Simulation summary

## CrF₄In (P4/mmm), element: Cr
PBEsol+U+V (U and V by linear response) results
largest magnetic moment on any atom calculated with PBEsol+U+V: 2.38 Bohr magnetons